First-principles data

* gaseous MoMe(CO), name: carbonyl(methyl)molybdenum: B2GP-PLYP-D3(BJ)//ωB97X-D3(BJ) ΔEel(sextet → quartet) 0.29 eV
* gaseous Cr(CO)4⁺, sextet, cation of: tetracarbonylchromium: r2SCAN-D4//ωB97X-D3(BJ) (remark: a ground state's spin is unsure) ΔEel(sextet → quartet) -0.15 eV
* gaseous FeCp, name: (cyclopentadienyl)iron: PBE0-D3(BJ)//ωB97X-D3(BJ) (remark: a ground state's spin is unsure) ΔEel(sextet → quartet) 0.39 eV
* gaseous FeS⁺, sextet, cation of: iron monosulfide: B2GP-PLYP-D3(BJ)//ωB97X-D3(BJ) (remark: the quartet is spin-contaminated, so the true gap may differ much; a ground state's spin is unsure) ΔEel(sextet → quartet) 0.55 eV
* gaseous Fe(OAc)2⁺, sextet, cation of: bis(acetato)iron: PBE0-D3(BJ)//ωB97X-D3(BJ) ΔEel(sextet → quartet) 0.26 eV